Computed values

- MoH(CO)⁻ + CO⁺ ion-pair channel of gas-phase MoH(CO)2 under electron impact: CCSD(T)//ωB97X-D3(BJ) (remark: not checked against measurements; some of this molecule's thresholds have a large triples correction; a ground state's spin is unsure) thermochemical threshold energy at 0 K 14.63 eV
- gas-phase DEA pathway of IrF(CO) with IrF⁻ as the ionic fragment and CO as the neutral fragment: B2GP-PLYP-D3(BJ)//ωB97X-D3(BJ) (remark: not checked against measurements) thermochemical threshold energy at 0 K 1.21 eV
- gas-phase ion-pair formation e⁻ + AlH(NHtBu) → AlH⁻ + NHtBu⁺ (rearranged) + e⁻: CCSD(T)//ωB97X-D3(BJ) (remark: not checked against measurements) thermochemical threshold energy at 0 K 7.64 eV
- dissociative ionization of gaseous BH(AsH3) to BH⁺ + AsH3 + 2e⁻ by electron impact: CCSD(T)//ωB97X-D3(BJ) (remark: not checked against measurements; a ground state's spin is unsure; a species has a lower, rearranged form; the neutral has a lower form) thermochemical threshold energy at 0 K 9.96 eV
- gas-phase dissociative ionization e⁻ + IrMe(CO)3 → Ir(CO)3 + CH3⁺ + 2 e⁻: ωB97M-V//ωB97X-D3(BJ) (remark: not checked against measurements) thermochemical threshold energy at 0 K 12.60 eV
- dissociative ionization of gaseous Cr(CO)4 to Cr(CO)3⁺ + CO + 2e⁻ by electron impact: r²SCAN-D4//ωB97X-D3(BJ) thermochemical threshold energy at 0 K 8.61 eV
- gas-phase ion-pair dissociation e⁻ + MoO(NH2)2 → Mo(NH2)2⁺ + O⁻ + e⁻: r²SCAN-D4//ωB97X-D3(BJ) (remark: not checked against measurements; a ground state's spin is unsure) thermochemical threshold energy at 0 K 11.86 eV
- the gas-phase ion-pair formation e⁻ + BMe2(StBu) → BMe(StBu)⁺ + CH3⁻ + e⁻: B2GP-PLYP-D3(BJ)//ωB97X-D3(BJ) (remark: not checked against measurements) thermochemical threshold energy at 0 K 10.09 eV